Computed values

formula; symmetry; functional; result
KLiUTe3; Cmcm; r²SCAN+rVV10 shifted to the HSE06 gap; "a-axis refractive index at 589 nm 3.26; b-axis refractive index at 589 nm 2.60; refractive index along the c axis at 589 nm 3.84"
IrBaO₄; P1̄; r²SCAN shifted to the HSE06 gap; "RI at 589 nm (vibration direction 24° from a) 2.23; principal refractive index at 589 nm approximately along b* 2.48; index of refraction at 589 nm for light polarized 44° from the c-axis 3.00"
Hg₂TeBr₃; P2₁/c; r²SCAN+rVV10 shifted to the HSE06 gap; "index of refraction at 589 nm for light polarized 3° from the c-axis 2.53; index of refraction at 589 nm approximately perpendicular to the bc-plane 2.64; b-axis refractive index at 589 nm 2.85"
CaPdSeO6; P312; r²SCAN shifted to the HSE06 gap; "refractive index for 589 nm light polarised normal to the c axis 2.41; refractive index along the c axis at 589 nm 2.07"
TiLiCs₂Sb₂; Ibam; r²SCAN+rVV10 shifted to the HSE06 gap; "a-axis refractive index at 589 nm 3.14; b-axis refractive index at 589 nm 2.91; refractive index along the c axis at 589 nm 4.04"
PuULi₂N₄; I4̄m2; r²SCAN shifted to the HSE06 gap; "refractive index for 589 nm light polarised normal to the c axis 3.36; refractive index along the c axis at 589 nm 3.21"
K₂ZrI₆O₁₈; R3̄; r²SCAN shifted to the HSE06 gap; "refractive index for 589 nm light polarised normal to the c axis 1.99; refractive index along the c axis at 589 nm 2.08"
BaAl2SnS6; C2/c; r²SCAN+rVV10 shifted to the HSE06 gap; "RI at 589 nm (vibration direction 45° from a) 2.61; b-axis refractive index at 589 nm 2.62; index of refraction at 589 nm for light polarized 28° from the c-axis 2.81"
VBeNaS₃; Cmcm; r²SCAN shifted to the HSE06 gap; "a-axis refractive index at 589 nm 3.62; b-axis refractive index at 589 nm 2.48; refractive index along the c axis at 589 nm 2.53"
TiCuLaBaO₆; Pmma; r²SCAN shifted to the HSE06 gap; "a-axis refractive index at 589 nm 3.73; b-axis refractive index at 589 nm 4.44; refractive index along the c axis at 589 nm 3.46"
SrHBr3; Pna21; r²SCAN+rVV10 shifted to the HSE06 gap; "a-axis refractive index at 589 nm 1.81; b-axis refractive index at 589 nm 1.90; refractive index along the c axis at 589 nm 1.86"
BaGa2O4; Cmc21; r²SCAN shifted to the HSE06 gap; "a-axis refractive index at 589 nm 1.79; b-axis refractive index at 589 nm 1.81; refractive index along the c axis at 589 nm 1.80"
Ni₃VSb₂P₆O₂₄; R3; r²SCAN+U shifted to the HSE06 gap; "refractive index for 589 nm light polarised normal to the c axis 2.15; refractive index along the c axis at 589 nm 2.40"
PuLiRbCl₅; C2/c; r²SCAN+rVV10 shifted to the HSE06 gap; "RI at 589 nm (vibration direction 27° from a) 1.63; index of refraction at 589 nm for light polarized 48° from the c-axis 1.63; b-axis refractive index at 589 nm 1.64"
Cs2MoBr2Cl4; I4/mmm; r²SCAN+U+rVV10 shifted to the HSE06 gap; "refractive index for 589 nm light polarised normal to the c axis 2.06; refractive index along the c axis at 589 nm 2.00"
Sr2Ti6O11N2; Cm; r²SCAN shifted to the HSE06 gap; "RI at 589 nm (vibration direction 13° from a) 2.30; index of refraction at 589 nm for light polarized 22° from the c-axis 2.43; b-axis refractive index at 589 nm 2.55"